Calculated properties

Q: What does HSE06 give for the (110) facet of vacancy-ordered double perovskite PdRb2Br6 (thickness t = 14.6 Å)?
A: The surface energy per unit area is 0.09 J m⁻².

Q: What does HSE06 give for ZnAgCuSiS4 in I-4, no. 82?
A: The lattice parameter a is 5.570 Å, the c-axis length is 10.11 Å, the calculated density is 4.161 g/cm^3, the nearest-neighbor distance averaged over all atoms is 2.243 Å, the average distance between Cu and its 4 nearest neighbours is 2.342 Å and the average distance between Ag and its 4 nearest neighbours is 2.557 Å.

Q: What does r2SCAN give for a Pb-for-Zn substitution (PbZn) in chalcopyrite SnZnAs2 (sublattice concentration 1/8)?
A: The lattice parameter a is 5.945 Å, the c-axis length is 11.89 Å, the ⟨d⟩ from the doped site to its 4 NNs is 2.808 Å and the change in cell volume per atom is 3.855 %.

Task: estimate the rVV10 result for the (11-20) facet of SnSrTeO6 in P312, no. 149 (thickness t = 10.7 Å).
Answer: ionization potential 6.90 eV

Task: estimate the HSE06 result for the (100) facet of CuAu2Ca2 in Immm, no. 71 (thickness t = 8.4 Å).
Answer: electron work function 3.08 eV

Task: estimate the BEEF-vdW result for the (100) facet of Al5Pd2Zr in I4/mmm, no. 139 (thickness t = 4.1 Å).
Answer: electron work function 4.49 eV

Task: estimate the AM05 result for VSc3O7 in C2221, no. 20.
Answer: theoretical largest gap near E_F 1.507 eV and theoretical HOMO-LUMO energy gap ΔE_HL 1.507 eV

Task: estimate the r2SCAN result for Mo2TaHfZr4C8 in C2/m, no. 12.
Answer: heat of formation -0.79 eV per atom

Q: What does MS-PBEl give for the (110) surface of Ge2Si3 in C2/c (4.7 Å film, hydrogen-capped)?
A: The electron affinity is 2.47 eV.

Task: estimate the r2SCAN result for the (0001) facet of IrRu3 in P63/mmc, no. 194 (thickness t = 8.6 Å).
Answer: surface energy per unit area 2.81 J m⁻²

Task: estimate the PBEsol result for the (110) facet of CdO in I4/mcm, no. 140 (thickness t = 10.8 Å).
Answer: surface energy per unit area 0.66 J m⁻²
In experiments on CdO (Fm-3m), the mean surface energy is 0.5 J/m² (rough surface enthalpy from heat of dissolution of powder, heat of solution calorimetry).

Task: estimate the r2SCAN result for CaLi2I4 in C2/m, no. 12.
Answer: directional harmonic mean hole mass ⟨1/m_h*⟩⁻¹ 0.861 m_0

Task: estimate the PBEsol result for Sc substituting for Nb (next to 2 Al, 6 Mo and 6 Nb) in Nb6Mo5Al in C2/m (1 in 12).
Answer: electronic density of states near the Fermi level (within about 0.4 eV) 0.704 states/eV per atom

Task: estimate the HSE06 result for the (010) facet of Pt2KCsO4 in Amm2, no. 38 (thickness t = 7.6 Å).
Answer: theoretical bandgap energy 0.00 eV

Q: What does r2SCAN+D3(BJ) give for a neutral As antisite on the Al site (AsAl) (next to 2 As and 2 Sb) in Al4In4As3Sb5 in Fmm2, no. 42 (32-atom supercell)?
A: The theoretical HOMO-LUMO energy gap ΔE_HL is 0.000 eV.

Q: What does PBEsol give for the (11-20) facet of ScCsGeBr6 in P312, no. 149 (thickness t = 14.0 Å)?
A: The surface energy per unit area is 0.13 J m⁻².

Q: What does r2SCAN give for a Pt-for-Ag substitution (PtAg) in 2H-AlAgO2 (sublattice concentration 1/8)?
A: The lattice parameter a is 2.871 Å, the c-axis length is 12.24 Å, the ⟨d⟩ from the doped site to its 2 NNs is 2.063 Å and the change in cell volume per atom is -0.692 %.

Task: estimate the r2SCAN result for the (001) surface of BaCaSn in Pnma (19.1 Å film).
Answer: ionization potential 2.41 eV

Task: estimate the DD-RSH-CAM result for a Si-for-O substitution (SiO) (next to 1 In and 2 Ta) in wolframite TaInO4 (sublattice concentration 1/16) (remark: doubtful).
Answer: theoretical largest gap near E_F 2.829 eV

Q: What does r2SCAN give for neutral H in an interstitial position (H_i) in Pd3Pt in I4/mmm, no. 139 (supercell size: 32 atoms, chemical potential limit: Pd-rich)?
A: The formation energy is 0.05 eV.

Q: What does SOGGA11 give for Hg4Cd2Se5S in P1, no. 1?
A: The heat of formation is -0.36 eV per atom.

Task: estimate the PBEsol result for a Cu-for-Mg substitution (CuMg) in pseudobrookite Ti2MgO5 (sublattice concentration 1/6).
Answer: M_tot per cell 1 Bohr magnetons and largest local magnetic moment (spin contribution) 0.599 Bohr magnetons

Q: What does r2SCAN+D3(BJ)-ATM give for F substituting for O (site 2 of 2) in TaV2MoO6 in P1 (1 in 18) (remark: doubtful)?
A: The theoretical largest gap near E_F is 0.448 eV and the theoretical HOMO-LUMO energy gap ΔE_HL is 0.448 eV.

Q: What does PBEsol give for a Pb-for-Al substitution (PbAl) in AlCu2Co2 in R-3m, no. 166 (sublattice concentration 1/7)?
A: The spin polarization ratio near the Fermi energy is -37.72 % and the largest local magnetic moment (spin contribution) is 1.174 Bohr magnetons.